Computed values

According to r2SCAN+rVV10, Pt3 S1 Se4 Te1 (space group Cm, no. 8) has an average DOS within approximately ±0.2 eV of the Fermi level of 0.410 states/eV per atom.
According to PBE+U, Cr1 Ge1 Mn3 O7 (space group P6₃, no. 173) has an enthalpy of formation of -2.07 eV per atom.
According to r²SCAN, C2 Si1 Ta1 (space group P6₃mc, no. 186) has a V/N of 12.3 A^3/atom.
At the r²SCAN level, ZrTa₃Nb₄N₈ (zirconium tantalum niobium nitride) (space group P3m1, no. 156) (under an applied pressure of 12 GPa) shows a (V − V0)/V0 of -3.311 %.